Relaxed structures from a DFT study of randomly placed interstitial O atoms in Co (P63/mmc); 3.1 per 100 lattice sites, begun with parallel moments

They can include metastable forms, forms that only their symmetry keeps from distorting, and reference structures, such as a clean host or a free molecule. Many lattices were held, and may come from another functional. Learned potentials proposed many of the starting structures, and made any amorphous part.

A periodic cell (192 Co and 6 O atoms, net moment 302.2 μB), relaxed in PBEsol with the lattice free:
198
Lattice="11.1471 2.1479 3.9869 4.954 0.0006 -11.9601 -2.4752 12.8773 0.0001" pbc="T T T"
Co 6.177 3.547 -10.965
Co 5.031 5.649 -11.035
Co 6.192 7.906 -10.981
Co 3.725 8.01 -10.999
Co 4.922 1.427 -10.938
Co 7.408 1.426 -10.947
Co 4.952 10.026 -10.939
Co 3.702 12.158 -10.943
O 3.704 6.437 -9.962
O 8.667 6.438 -9.981
Co 3.702 0.712 -8.957
Co 6.173 0.709 -8.966
Co 4.945 2.839 -8.959
Co 7.399 2.845 -8.96
Co 6.184 9.321 -8.953
Co 7.422 11.44 -8.966
Co 2.46 11.453 -8.971
Co 4.947 11.45 -8.962
Co 9.906 11.455 -8.962
Co 9.797 2.887 -8.884
Co 12.5 2.921 -8.885
Co 3.701 4.875 -8.899
Co 8.652 4.899 -8.893
Co 6.184 4.961 -8.935
Co 11.162 4.998 -8.936
Co 12.376 7.011 -8.916
Co 2.356 7.214 -8.901
Co 5.035 7.219 -8.895
Co 7.352 7.225 -8.89
Co 9.965 7.203 -8.854
Co 3.703 9.346 -8.941
Co 8.648 9.35 -8.943
Co 11.044 9.373 -8.892
Co 8.659 13.476 -8.882
Co 6.146 13.573 -8.947
Co 4.952 1.432 -6.979
Co 7.424 1.432 -6.97
Co 3.714 3.556 -6.962
Co 6.188 3.57 -6.962
Co 2.465 5.714 -6.962
Co 4.957 5.714 -6.957
Co 14.853 5.673 -6.981
Co 13.514 7.781 -7.012
Co 3.708 7.855 -6.969
Co 2.462 10.014 -6.992
Co 4.956 10.016 -6.977
Co 7.424 10.021 -6.958
Co 12.342 10.053 -6.964
Co 1.219 12.173 -7.002
Co 3.716 12.171 -7.002
Co 6.209 12.169 -6.981
Co 11.14 12.174 -6.962
Co 13.612 12.188 -6.964
Co 9.908 14.304 -6.951
Co 12.374 14.317 -6.963
Co 9.893 1.423 -6.947
Co 8.646 3.566 -6.934
Co 11.132 3.571 -6.941
Co 13.628 3.575 -6.946
Co 7.42 5.722 -6.943
Co 9.905 5.714 -6.937
Co 12.367 5.681 -6.947
Co 6.187 7.885 -6.939
Co 8.656 7.888 -6.931
Co 11.135 7.872 -6.927
Co 9.884 10.031 -6.943
Co 8.669 12.143 -6.949
Co 2.389 11.505 -5.084
Co 5.064 11.518 -5.052
Co 3.715 0.74 -5.012
Co 6.198 0.761 -5.008
Co 2.474 2.886 -5.003
Co 4.958 2.871 -4.989
Co 7.434 2.865 -4.973
Co 9.909 2.865 -4.97
Co 12.379 2.857 -4.973
Co 1.235 5.001 -4.994
Co 3.719 5.006 -4.992
Co 6.199 5 -4.983
Co 8.673 5.006 -4.973
Co 11.14 5 -4.966
Co 13.611 4.988 -4.965
Co 2.466 7.134 -4.987
Co 4.963 7.135 -4.978
Co 7.433 7.149 -4.968
Co 12.34 7.125 -4.955
Co 9.9 7.153 -4.964
Co 3.713 9.176 -5.049
Co 1.202 9.279 -5.004
Co 6.23 9.285 -4.981
Co 8.666 9.305 -4.964
Co 11.118 9.309 -4.965
Co -0.014 11.444 -5.016
Co 7.45 11.45 -4.976
Co 9.914 11.453 -4.968
Co 12.364 11.469 -4.979
Co 6.205 13.61 -4.982
Co 8.669 13.591 -4.977
Co 11.14 13.598 -4.986
O 3.723 10.732 -3.987
Co 2.488 1.555 -3.069
Co 1.316 12.13 -3.068
Co 4.992 1.473 -3.016
Co 7.458 1.456 -2.998
Co 1.239 3.588 -3.013
Co 3.727 3.599 -3.009
Co 6.209 3.587 -3.005
Co 8.686 3.589 -2.996
Co 11.149 3.58 -2.991
Co 13.617 3.582 -2.994
Co 2.486 5.717 -3.012
Co 4.971 5.721 -3.013
Co 7.453 5.723 -3.007
Co 9.917 5.725 -2.995
Co 12.38 5.723 -2.987
Co 3.724 7.826 -2.993
Co 1.235 7.85 -3
Co 6.215 7.857 -2.999
Co 8.683 7.873 -2.99
Co 11.151 7.876 -2.988
Co -0.011 9.981 -3.016
Co 7.461 10.018 -2.987
Co 9.918 10.022 -2.983
Co 12.364 10.027 -2.976
Co 6.245 12.188 -2.989
Co 8.682 12.165 -3.002
Co 11.144 12.167 -2.994
Co 7.444 14.32 -3.005
Co 9.904 14.311 -3.004
Co 2.378 9.943 -2.931
Co 5.074 9.961 -2.934
Co 3.745 12.293 -2.927
O -0.016 12.887 -1.992
Co 3.821 0.781 -0.955
Co -0.003 2.866 -1.009
Co 2.484 2.902 -1.002
Co 4.97 2.886 -1.023
Co 7.461 2.874 -1.026
Co 9.92 2.863 -1.013
Co 12.383 2.869 -1.024
Co 1.244 4.992 -1.042
Co 3.73 5.008 -1.041
Co 6.226 5.022 -1.05
Co 8.692 5.008 -1.019
Co 11.154 5.007 -1.012
Co 2.484 7.149 -1.026
Co 7.451 7.141 -1.029
Co 9.93 7.141 -1.021
Co 0.021 7.155 -1.016
Co 4.957 7.15 -1.043
Co -1.235 9.322 -1.005
Co 1.23 9.276 -0.987
Co 3.722 9.312 -1.008
Co 6.213 9.299 -1.006
Co 8.687 9.305 -1.01
Co 11.144 9.294 -1.002
Co 2.516 11.438 -0.975
Co 4.983 11.461 -0.991
Co 7.442 11.462 -1.015
Co 9.904 11.451 -1.008
Co 3.747 13.622 -0.995
Co 6.226 13.595 -1.017
Co 8.657 13.588 -1.028
Co 1.133 0.781 -0.918
Co 0.012 11.336 -0.927
Co 7.545 1.385 0.932
Co 6.221 3.67 0.915
Co 2.388 5.65 0.912
Co 5.052 5.664 0.906
Co 6.129 7.822 0.893
Co 8.781 7.812 0.924
Co 3.709 8.001 0.92
Co 7.435 10.133 0.935
Co 9.816 14.249 0.91
Co 4.856 1.374 0.962
Co 3.676 3.545 0.97
Co 8.72 3.591 0.975
Co 11.131 3.594 0.971
Co 7.467 5.689 0.965
Co 9.936 5.714 0.984
Co 11.165 7.869 0.978
Co 2.462 10.036 1.004
Co 9.943 10.037 0.976
Co 4.934 10.054 0.985
Co 3.718 12.139 0.992
Co 1.231 12.16 1.015
Co 6.207 12.177 0.996
Co 8.662 12.171 0.986
Co 7.444 14.307 0.991
O 6.205 2.147 2.015
O 7.437 8.581 2.006
Co 9.915 2.862 2.993
Co 8.692 4.998 2.989
Co 9.947 7.129 2.975
Co 8.777 9.377 3.043
Co 7.432 11.493 3.008
Co 6.222 13.582 3.013
Co 8.646 13.585 3.007

A periodic cell (192 Co and 6 O atoms, net moment 303.7 μB), relaxed in PBEsol with the lattice free:
198
Lattice="1.2399 -2.1444 11.9619 -11.1613 -6.445 -0.0017 6.1991 -10.74 -3.9905" pbc="T T T"
Co -4.961 -15.743 -2.99
Co -2.475 -15.741 -2.995
Co -3.712 -13.601 -2.997
Co -1.239 -13.597 -2.994
Co 1.228 -13.595 -2.993
Co -0.011 -11.462 -2.989
Co 2.457 -11.45 -2.981
Co 4.958 -11.446 -2.987
Co 3.723 -9.323 -2.987
Co -3.725 -16.459 -1.012
Co -4.961 -14.313 -1.019
Co -2.471 -14.308 -1.024
Co -0.007 -14.309 -1.016
Co -6.174 -12.183 -1.017
Co -3.713 -12.153 -1.024
Co -1.24 -12.166 -1.007
Co 1.227 -12.164 -1
Co 3.706 -12.145 -1.017
Co -7.423 -10.017 -1.007
Co -4.951 -10.03 -1.004
Co -2.481 -10.033 -1.001
Co -0.006 -10.028 -0.997
Co 2.47 -10.018 -0.994
Co 4.94 -10.021 -1.014
Co -6.194 -7.878 -1
Co -3.728 -7.892 -0.994
Co -1.267 -7.903 -0.988
Co 1.238 -7.897 -0.988
Co 3.741 -7.891 -0.989
Co -2.496 -5.761 -0.987
Co -0.024 -5.766 -1.001
Co 2.497 -5.743 -0.995
Co 1.275 -3.577 -0.984
Co -5.074 -15.807 0.925
Co -2.379 -15.799 0.914
Co -3.717 -13.471 0.917
Co -7.328 -11.507 0.92
Co -8.673 -9.167 0.937
Co 1.112 -5.085 0.921
Co -6.224 -13.596 0.981
Co -1.215 -13.57 0.975
Co 1.198 -13.572 0.973
Co -4.94 -11.438 0.984
Co -2.465 -11.439 0.983
Co -0.009 -11.442 0.987
Co 2.459 -11.433 0.99
Co 4.942 -11.446 0.987
Co -6.159 -9.278 0.968
Co -3.707 -9.31 0.986
Co -1.243 -9.313 0.987
Co 1.219 -9.311 0.991
Co 3.693 -9.316 0.998
Co -2.489 -7.168 0.997
Co -0.025 -7.19 0.986
Co 2.471 -7.209 0.978
Co -9.907 -7.125 1.01
Co -7.424 -7.129 0.984
Co -4.954 -7.149 0.983
Co -6.199 -4.993 0.978
Co -3.732 -5.012 0.99
Co -1.271 -5.04 1.006
Co -2.499 -2.865 1.008
Co -0.034 -2.841 0.999
O -3.72 -15.027 1.979
O 2.46 -4.3 1.963
Co -4.98 -5.707 2.948
Co -1.225 -16.464 3.008
Co -0.007 -14.305 2.992
Co -6.17 -12.172 2.992
Co -1.227 -12.155 2.983
Co 1.219 -12.152 2.98
Co -3.71 -12.127 2.994
Co 3.713 -12.123 2.995
Co 6.198 -12.14 2.988
Co -7.349 -9.964 3.016
Co -4.944 -10.021 2.967
Co -2.455 -10.031 2.968
Co -0.006 -10.021 2.979
Co 2.468 -10.021 2.985
Co 4.925 -10.037 3.004
Co -6.198 -7.857 2.959
Co -3.721 -7.876 2.961
Co -1.249 -7.887 2.972
Co 1.219 -7.896 2.977
Co 3.71 -7.89 2.984
Co -8.682 -7.828 2.999
Co 2.477 -5.857 3.048
Co -0.026 -5.762 2.98
Co -7.423 -5.722 2.962
Co -2.497 -5.736 2.971
Co -3.745 -3.567 2.964
Co -1.265 -3.571 2.974
Co -0.015 -1.405 2.987
Co -3.717 -16.568 3.061
Co -5.061 -14.263 3.055
Co -2.382 -14.244 3.058
Co 2.37 -14.24 3.051
Co 1.124 -3.512 3.05
Co -6.297 -9.372 4.927
Co -3.605 -9.383 4.911
Co -2.447 -7.187 4.939
Co -4.973 -7.047 4.907
Co -1.136 -5.069 4.913
Co -3.815 -5.039 4.904
Co -2.504 -2.733 4.913
Co -3.712 -17.881 5.007
Co -4.967 -15.751 5.001
Co -2.469 -15.739 5.008
Co -0.01 -15.743 4.998
Co -6.204 -13.593 4.988
Co -3.713 -13.598 4.998
Co -1.223 -13.598 5.003
Co 1.214 -13.596 4.999
Co 3.68 -13.572 4.988
Co -7.436 -11.471 4.98
Co -4.95 -11.499 4.975
Co -2.458 -11.474 4.984
Co 0.001 -11.46 4.98
Co 2.471 -11.472 4.968
Co 4.951 -11.44 4.989
Co -8.689 -9.306 4.991
Co -1.218 -9.322 4.969
Co 1.235 -9.324 4.96
Co 3.721 -9.314 4.974
Co -9.928 -7.185 4.968
Co -0.003 -7.177 4.961
Co 2.478 -7.185 4.977
Co -7.465 -7.148 4.969
Co -6.205 -4.991 4.976
Co 1.251 -5.02 4.99
Co 0.003 -2.825 4.983
O -4.956 -8.599 5.978
O -2.479 -4.286 5.989
Co 2.475 -10.15 6.905
Co 1.141 -7.839 6.903
Co 3.833 -7.83 6.923
Co -3.705 -16.458 6.986
Co -1.234 -16.456 6.988
Co -4.934 -14.317 6.979
Co -2.464 -14.322 6.983
Co -0.008 -14.327 6.991
Co 2.451 -14.314 6.985
Co -6.183 -12.178 6.982
Co -3.702 -12.193 6.979
Co -1.237 -12.187 6.983
Co 1.227 -12.19 6.983
Co 3.711 -12.17 6.981
Co 6.203 -12.124 7.007
Co -4.946 -10.148 7.048
Co -2.447 -10.058 6.991
Co -0.032 -10.059 6.96
Co -7.456 -10.044 6.99
Co 4.993 -10.041 6.969
Co -8.692 -7.875 6.978
Co -1.241 -7.896 6.971
Co -2.491 -5.849 7.03
Co -5.001 -5.703 7.008
Co 0.027 -5.744 6.976
Co 2.508 -5.707 6.951
Co 1.256 -3.561 6.963
Co -1.142 -3.497 7.041
Co -3.629 -7.854 7.055
Co -6.306 -7.823 7.052
O 2.475 -8.608 7.982
Co -1.352 -5.082 8.942
Co 1.355 -5.037 8.904
Co 0.027 -2.718 8.941
Co -4.94 -15.757 8.964
Co -6.151 -13.588 8.986
Co -3.704 -13.607 8.961
Co -1.238 -13.611 8.964
Co -4.939 -11.473 8.986
Co -2.476 -11.468 8.975
Co -0.018 -11.483 8.971
Co 2.473 -11.501 8.986
Co -7.404 -11.437 8.975
Co 1.127 -9.399 9.03
Co 3.832 -9.378 9.041
Co -8.63 -9.272 8.962
Co -6.184 -9.303 8.986
Co -3.715 -9.324 8.996
Co -1.26 -9.326 8.978
Co -2.484 -7.188 9.007
Co -0.038 -7.191 8.969
Co -7.45 -7.134 8.996
Co -4.964 -7.149 8.996
Co 2.505 -7.053 9.036
Co -3.749 -5.011 8.996
O 0.001 -4.291 9.986
Co -7.416 -9.99 10.956
Co -6.199 -7.861 10.965
Co -3.731 -7.882 10.975
Co -8.665 -7.846 10.981
Co -0.007 -5.861 11.03
Co -2.527 -5.752 10.991
Co -4.973 -5.721 10.97
Co -1.352 -3.518 11.038
Co 1.358 -3.501 11.031

A periodic cell (192 Co and 6 O atoms, net moment 303.8 μB), relaxed in PBEsol with the lattice free:
198
Lattice="-4.9605 8.5896 7.9737 -4.9607 -8.5892 7.9732 9.9192 0.0004 7.9722" pbc="T T T"
Co 0.007 -1.392 2.993
Co -1.236 0.732 2.982
Co 1.237 0.735 2.994
Co -2.488 -2.838 4.996
Co 0 -2.813 5.008
Co -1.238 -0.699 4.977
Co 1.236 -0.694 4.99
Co 3.708 -0.689 5.001
Co -2.468 1.433 4.958
Co 0.002 1.43 4.971
Co 2.477 1.434 4.979
Co -1.234 3.569 4.969
Co 0.006 2.841 6.941
Co -2.474 2.856 6.938
Co -1.252 5.007 6.945
Co -2.491 -5.731 6.995
Co -3.681 -3.604 6.969
Co -1.239 -3.56 6.989
Co 1.23 -3.543 7.006
Co -2.455 -1.425 6.962
Co 0.006 -1.414 6.981
Co 2.479 -1.413 6.989
Co 4.954 -1.408 6.978
Co -3.693 0.726 6.953
Co -1.232 0.714 6.955
Co 1.247 0.716 6.963
Co 3.721 0.718 6.972
Co 6.192 0.714 6.974
Co 2.501 2.846 6.953
Co -3.716 5.017 6.962
Co -1.234 -0.731 8.948
Co -4.939 1.438 8.948
Co -2.473 1.416 8.934
Co 0.008 1.377 8.928
Co 2.499 1.413 8.95
Co -1.309 3.523 8.869
Co 1.343 3.501 8.893
Co -3.699 3.597 8.941
Co -4.929 5.77 8.95
Co -2.511 5.758 8.948
Co -0.031 5.829 8.897
Co -4.961 -7.155 8.978
Co -2.498 -7.152 8.988
Co -3.709 -5.03 8.977
Co -1.256 -5.001 8.979
Co 1.212 -4.985 8.983
Co -4.845 -2.944 9.043
Co -2.46 -2.874 8.966
Co -0.005 -2.857 8.975
Co 2.47 -2.856 8.981
Co 4.919 -2.824 8.959
Co -3.675 -0.726 8.959
Co 1.246 -0.727 8.959
Co 3.718 -0.714 8.961
Co 6.193 -0.692 8.963
Co 8.688 -0.687 8.968
Co 4.959 1.429 8.954
Co 7.439 1.426 8.965
Co 3.745 3.566 8.96
Co -3.728 7.892 8.977
O 0.018 4.293 9.982
Co 0.005 -1.455 10.943
Co 2.489 -1.446 10.949
Co -3.723 0.589 10.901
Co -1.222 0.65 10.914
Co 1.268 0.675 10.92
Co 3.746 0.707 10.933
Co 6.203 0.728 10.942
Co 2.536 2.847 10.949
Co -5.029 2.916 10.915
Co -2.423 2.902 10.892
Co -1.251 -7.856 10.976
Co -4.957 -5.727 10.965
Co -2.48 -5.728 10.969
Co -0.009 -5.722 10.972
Co 2.462 -5.705 10.986
Co -6.202 -3.603 10.978
Co -3.703 -3.606 10.974
Co -1.236 -3.592 10.958
Co 1.231 -3.583 10.966
Co 3.702 -3.574 10.972
Co 6.09 -3.509 11.028
Co -4.959 -1.462 10.98
Co -2.478 -1.475 10.952
Co 4.957 -1.416 10.953
Co 7.44 -1.373 10.966
Co -6.236 0.691 10.971
Co 0.006 2.713 10.995
Co 4.973 2.859 10.951
Co 7.443 2.856 10.958
Co 3.736 5.017 10.963
Co -6.111 5.106 11.04
Co -3.722 5.073 10.95
Co -1.341 5.1 11.029
Co 1.347 5.122 11.012
Co -2.498 7.197 10.975
Co -0.028 7.215 11.005
O -3.731 2.137 12.017
Co -3.72 -5.024 12.948
Co -1.239 -5.025 12.949
Co -4.961 -2.882 12.949
Co -2.477 -2.909 12.942
Co -0.003 -2.896 12.944
Co 2.472 -2.893 12.942
Co -1.237 -0.779 12.927
Co 1.238 -0.776 12.912
Co 3.736 -0.727 12.927
Co 6.219 -0.699 12.933
Co -0.05 1.312 12.88
Co 2.596 1.368 12.877
Co 4.986 1.428 12.93
Co 3.776 3.608 12.93
Co 6.215 3.579 12.939
Co 1.269 3.729 12.904
Co -0.007 -7.156 12.958
Co 2.473 -7.158 12.965
Co 1.232 -5.022 12.959
Co 3.71 -5.036 12.958
Co 6.174 -5.017 12.981
Co -7.446 -2.872 12.957
Co 4.95 -2.866 12.96
Co -3.731 -0.773 12.951
Co -6.223 -0.734 12.964
Co -7.486 1.407 12.994
Co -5.116 1.383 13.025
Co -2.366 1.351 13.008
Co -6.252 3.613 12.997
Co -1.249 3.633 12.957
Co -3.743 3.731 13.027
Co 4.971 5.735 12.965
Co -2.497 5.775 12.983
Co -0.008 5.771 12.982
Co 2.51 5.773 12.969
Co 1.236 7.889 12.964
O 1.248 2.167 13.946
Co 0 -5.744 14.942
Co 3.715 -3.718 14.894
Co -3.728 -3.603 14.924
Co -1.241 -3.613 14.94
Co 1.207 -3.624 14.935
Co -2.493 -1.565 14.886
Co 0.016 -1.485 14.933
Co -5.013 -1.438 14.925
Co 2.399 -1.411 14.876
Co 5.076 -1.378 14.877
Co -1.145 0.727 14.918
Co 3.776 0.734 14.934
Co -3.856 0.771 14.919
Co 5.004 2.867 14.915
Co 3.743 5.044 14.931
Co 2.482 7.199 14.943
Co 3.714 -7.867 14.953
Co 2.471 -5.754 14.951
Co 4.96 -5.749 14.96
Co -7.457 -1.433 14.952
Co 1.253 0.601 15.014
Co -8.7 0.711 14.972
Co -6.252 0.708 14.981
Co -4.998 2.888 14.979
Co -2.514 2.92 14.956
Co -0.128 2.93 15
Co 2.61 2.937 14.977
Co -1.262 5.043 14.959
Co 1.235 5.081 14.955
Co 4.96 7.174 14.951
O 3.741 -2.164 15.954
O -2.498 -0.011 15.967
Co 1.239 -5.039 16.939
Co -2.447 -2.891 16.933
Co 0.001 -2.896 16.947
Co 2.486 1.411 16.943
Co 1.109 3.555 16.901
Co 3.844 3.559 16.871
Co 2.481 5.867 16.883
Co 3.721 -5.064 16.96
Co 2.384 -2.944 17.014
Co -3.845 -0.754 17.029
Co -1.137 -0.787 17.022
Co -6.239 -0.7 16.958
Co 1.23 -0.729 16.981
Co 3.742 -0.603 17.005
Co 0.018 1.443 16.989
Co -5.015 1.462 16.972
Co -2.493 1.56 17.017
Co -1.283 3.613 16.967
O 2.479 4.302 17.941
Co 1.229 -3.599 18.952
Co 0.013 -1.45 18.967
Co -2.466 -1.404 18.963
Co 2.474 -1.446 18.962
Co -3.734 0.74 18.963
Co -1.242 0.725 18.962
Co 1.223 0.689 18.959
Co 2.45 2.745 19.019
Co -0.049 2.848 18.963
Co -1.23 -0.699 20.94
Co 1.233 -0.719 20.948
Co -0.014 1.43 20.944
